With r2SCAN, we obtain for Ba2Ag2Au4Al (I4/mmm) an electrons per atom (filled shells, Ba 5p) of 6.0, a band centre from the Fermi level (filled shells, Ba 5p) of -13.92 eV, an electrons per atom (filled shells, Ag 4d) of 9.9, a band centre from the Fermi level (filled shells, Ag 4d) of -4.86 eV, an electrons per atom (filled shells, Au 5d) of 9.8 and a band centre from the Fermi level (filled shells, Au 5d) of -4.64 eV.
Calculations on CsS4TlY2 (P-6m2) with r2SCAN+rVV10 yield an electrons per atom (filled shells, Cs 5p) of 5.9, a band centre from the valence band top (filled shells, Cs 5p) of -8.56 eV, an electrons per atom (filled shells, Tl 6s) of 1.9, a band centre from the valence band top (filled shells, Tl 6s) of -4.10 eV, an electrons per atom (filled shells, Tl 6p) of 0.9 and an electrons per atom (filled shells, Y 4d) of 1.7.
With r2SCAN, we obtain for CNdRh3 (Pm-3m) an electrons per atom (filled shells, Nd 5d) of 2.1, a band centre from the Fermi level (filled shells, Nd 5d) of -3.33 eV, an electrons per atom (filled shells, Rh 4d) of 8.1, a band centre from the Fermi level (filled shells, Rh 4d) of -2.89 eV, an electrons per atom (filled shells, C 2p) of 3.1 and a band centre from the Fermi level (filled shells, C 2p) of -5.77 eV.
Calculations on Al4MgS7 (Pmn21) with r2SCAN yield an electrons per atom (filled shells, Al 3p) of 1.6, an electrons per atom (filled shells, S 3p) of 4.8 and a band centre from the valence band top (filled shells, S 3p) of -1.97 eV.